h-BN in P63/mmc, No. 194, tantalum substitutional on boron (Ta_B) | DD-RSH-CAM (remark: spin-orbit coupling matters here, and is left out; less sure for a partly filled d or f shell) | transition level above valence band (+2/+1): 2.58 eV | transition level below conduction band (+2/+1): 4.15 eV | transition level above valence band (+1/0): 3.80 eV | transition level below conduction band (+1/0): 2.93 eV | transition level above valence band (0/-1): 5.22 eV | transition level below conduction band (0/-1): 1.51 eV
N_O defect in a-In-Ga-Zn-O with a cation ratio of In:Ga:Zn = 4:1:1, O site originally coordinated by Ga (2.07 Å) and three In (2.18, 2.19 and 2.20 Å) | HSE06 (remark: a learned potential made the glass; not checked against measurements, and a related check on crystals missed; one site in one model) | transition level above valence band (+1/-1): 1.74 eV
beta-Si3N4 in P63/m, No. 176, aluminum interstitial (Al_i) | HSE06 (remark: a lower state may be missing; a charge may not be stable; the host's gap may be too narrow; this method missed its lab check) | transition level above valence band (+3/+2): 1.51 eV | transition level below conduction band (+3/+2): 4.26 eV | transition level above valence band (+2/+1): 1.60 eV | transition level below conduction band (+2/+1): 4.16 eV
YAl3N4 in Cm, B on N's site, an ordered alloy, on the 2a site with 2 Al + 2 Y neighbours at a mean 1.99 Å | G₀W₀@r2SCAN + r2SCAN relaxation energies (remark: the host's gap may be too narrow; not converged with the cell's size; not checked against measurements) | transition level above valence band (+2/+1): 2.44 eV | transition level above valence band (+1/0): 2.63 eV | transition level above valence band (0/-1): 3.70 eV